Computed values

indium gallium zinc oxide (InGaZnO4), O recoil, layered Ga/Zn-ordered structure (b < a < c), PKA bonded to 1 Ga and 3 In, 182-atom supercell at 0 K, recoil along [-0.05 1 0.05], 39° from aiming at a bonded neighbour, passing 0.5 Å from the O atom 3.3 Å ahead, one trajectory after a 15.7 eV recoil by r²SCAN molecular dynamics (remark: may be off, as a trajectory didn't conserve energy well) → recoil atom displacement after 27.9 fs 2.54 Å, recoil atom displacement after 41.22 fs 3.15 Å, recoil atom displacement after 64.1 fs 3.85 Å, recoil atom displacement after 94.28 fs 3.92 Å, recoil atom displacement after 139.28 fs 3.92 Å, recoil atom displacement after 209.83 fs 3.53 Å
aluminum fluoride (AlF3), Al recoil, α-AlF3 structure, struck atom bonded to 6 F, 176-atom cell, T = 0 K, recoil along [-0.28 1 -0.72 -0.28] (four-index hexagonal axes), 24° off the nearest bond vector, passing 0.8 Å from the F atom 1.6 Å ahead, one 74 eV recoil run by r²SCAN molecular dynamics → recoil atom displacement after 35.96 fs 4.71 Å, recoil atom displacement after 54.44 fs 4.67 Å, recoil atom displacement after 80.94 fs 4.36 Å, recoil atom displacement after 120.56 fs 4.67 Å, recoil atom displacement after 180.64 fs 4.79 Å, recoil atom displacement after 270.37 fs 4.25 Å
BN, N recoil, hexagonal BN structure, bonded to 3 B, 192-atom cell at 0 K, at r2SCAN+rVV10's lattice, kicked about 3° off [0001], 88° from pointing at a bonded neighbour, on a line that passes 0.2 Å from the B atom 3.2 Å ahead, one trajectory after a recoil of 32.6 eV by r²SCAN molecular dynamics → recoil atom displacement after 25.64 fs 2.33 Å, recoil atom displacement after 39.73 fs 2.58 Å, recoil atom displacement after 58.74 fs 2.97 Å, recoil atom displacement after 87.69 fs 2.76 Å, recoil atom displacement after 132.08 fs 2.31 Å, recoil atom displacement after 195.69 fs 2.69 Å
hafnium oxide (HfO2), Hf recoil, baddeleyite-type P2_1/c (a < b < c, β = 99°), 7-fold coordinated by O, 192 atoms, T = 0 K, PKA direction ~3° from a bond line, directed away from the bonded atom, 16° from the direction toward a bonded neighbour, 68° from c, passing 0.6 Å from the O atom 2.1 Å ahead, one run at E_PKA = 61.6 eV by r²SCAN molecular dynamics → recoil atom displacement after 1041.82 fs 4.67 Å, recoil atom displacement after 1563.05 fs 4.57 Å
Sb2Te3, recoiling Sb atom, tetradymite structure, bonded to 6 Te, 140-atom cell at 0 K, at r2SCAN+rVV10's lattice, kicked about 3° off [10-10], 42° from pointing at a bonded neighbour, on a line that passes 2.1 Å from the Te atom 2.4 Å ahead, one trajectory after a recoil of 9.95 eV by r²SCAN molecular dynamics → recoil atom displacement after 860.38 fs 2.21 Å
GaN (P63mc), recoiling Ga atom, wurtzite structure, bonded to 4 N, 192-atom cell at 0 K, kicked along [-0.52 1 -0.48 0.13], 41° from pointing at a bonded neighbour, on a line that passes 0.5 Å from the Ga atom 3.2 Å ahead, one trajectory after a recoil of 46.9 eV by r²SCAN molecular dynamics → recoil atom displacement after 652.46 fs 2.71 Å